compound, system, functional, remark, "isotropic hyperfine coupling constant A_iso of the 35Cl nucleus with the most spin density, charge state 0 [MHz]"
Cl_i near the SiO2/Si3N4 interface, "within amorphous SiO2, 2.5 Å off interface 2, attached to 1 N in charge state q = +1, to 1 Si in charge state q = -1", HSE06, one site in one model; this method missed its lab check, 15.6